{"compound": "InAg3", "space_group": "I4/mmm", "system": "under uniaxial strain of -0.8% in the [001] direction", "method": "mBEEF", "mean density of states in a window of roughly ±0.2 eV centred on E_F [states/eV per atom]": 0.274, "mean magnitude of the group velocity on the Fermi surface [10⁵ m/s]": 13.59, "energy relative to the unstrained structure [meV atom⁻¹]": 0.105, "stress along the uniaxial loading direction (positive for tension) [GPa]": -0.267}
{"compound": "PtCu5Al", "space_group": "R3m", "method": "r2SCAN", "mean density of states in a window of roughly ±0.2 eV centred on E_F [states/eV per atom]": 0.344}
{"compound": "ReRbF6", "space_group": "Fm-3m", "method": "PBEsol", "remark": "doubtful: the average over energy may be far from the value at the Fermi level itself, and can even change the other way", "mean density of states in a window of roughly ±0.2 eV centred on E_F [states/eV per atom]": 1.032}
{"compound": "NiMn4C2As", "space_group": "P-6m2", "method": "mBEEF", "mean density of states in a window of roughly ±0.2 eV centred on E_F [states/eV per atom]": 0.532, "near-E_F spin polarization [%]": -48.01, "max. atomic spin moment m_s [Bohr magnetons]": 2.659}
{"compound": "Sb2GaP2As", "space_group": "Immm", "system": "at 10 GPa", "method": "PBEsol", "mean density of states in a window of roughly ±0.2 eV centred on E_F [states/eV per atom]": 0.377}
{"compound": "MoNi4", "space_group": "I4/m", "method": "optB86b-vdW", "mean density of states in a window of roughly ±0.2 eV centred on E_F [states/eV per atom]": 1.044}
{"compound": "ReNb8", "space_group": "I4/mmm", "method": "HSE06", "mean density of states in a window of roughly ±0.2 eV centred on E_F [states/eV per atom]": 0.958}
{"compound": "Cu6IrNi", "space_group": "P4/mmm", "system": "(001) biaxial strain, ε = +2%", "method": "SOGGA", "mean density of states in a window of roughly ±0.2 eV centred on E_F [states/eV per atom]": 0.665, "energy relative to the unstrained structure [meV atom⁻¹]": 1.392, "half-trace of the in-plane stress tensor (compression negative) [GPa]": 0.984}
{"compound": "Cu2RuAl2", "space_group": "I4/mmm", "system": "same cell size and shape as Al2CoCu2", "method": "MS-PBEl", "mean density of states in a window of roughly ±0.2 eV centred on E_F [states/eV per atom]": 0.278}
{"compound": "niobium(IV) oxide", "space_group": "I4_1/amd", "method": "r2SCAN", "mean density of states in a window of roughly ±0.2 eV centred on E_F [states/eV per atom]": 0.238}
{"compound": "In2Ag3Cu3", "space_group": "R-3m", "system": "(10-10) biaxial strain, ε = -3%", "method": "r2SCAN", "remark": "doubtful: the k-mesh, or the interpolation on it, may be too coarse", "mean density of states in a window of roughly ±0.2 eV centred on E_F [states/eV per atom]": 0.274}
{"compound": "Pd2PtCd", "space_group": "P4/mmm", "method": "r2SCAN", "mean density of states in a window of roughly ±0.2 eV centred on E_F [states/eV per atom]": 0.880, "mean magnitude of the group velocity on the Fermi surface [10⁵ m/s]": 4.056, "modulus of rigidity (Hill average) [GPa]": 43.05, "polycrystalline Young's modulus (Hill) [GPa]": 119.2, "elastic stiffness constant C11 [GPa]": 209.0, "elastic stiffness constant C12 [GPa]": 140.5}